Computed values

* Sc2SbO2 [I4/mmm]: r²SCAN heat of formation -2.83 eV per atom
* CrCo5 [P4/mmm]: RPA@PBEsol (remark: doubtful: it includes the strain energy of another functional's geometry) heat of formation 0.10 eV per atom